MgHfRuIr [F-43m, No. 216] by r2SCAN → plasma frequency 5.86 eV, rms Fermi velocity 6.02 ×10⁵ m/s, resistivity times mean free path 9.09 ×10⁻¹⁶ Ω m²
Sr2YZn4Si4 [Immm] by r2SCAN → plasma frequency 3.50 eV, rms Fermi velocity 4.98 ×10⁵ m/s, resistivity times mean free path 21.7 ×10⁻¹⁶ Ω m², lowest plasma frequency 1.94 eV, highest plasma frequency 4.13 eV, resistivity times mean free path along best axis 16.5 ×10⁻¹⁶ Ω m²
Ca3Rh7Zn2 [R-3m, No. 166] by r2SCAN → plasma frequency 3.25 eV, rms Fermi velocity 3.15 ×10⁵ m/s, resistivity times mean free path 16.0 ×10⁻¹⁶ Ω m², lowest plasma frequency 1.79 eV, highest plasma frequency 3.77 eV, resistivity times mean free path along best axis 11.9 ×10⁻¹⁶ Ω m²
Ru2CuAl3 [Cmmm, No. 65] by r2SCAN → plasma frequency 4.50 eV, rms Fermi velocity 5.47 ×10⁵ m/s, resistivity times mean free path 16.3 ×10⁻¹⁶ Ω m², lowest plasma frequency 4.12 eV, highest plasma frequency 4.84 eV, resistivity times mean free path along best axis 15.0 ×10⁻¹⁶ Ω m²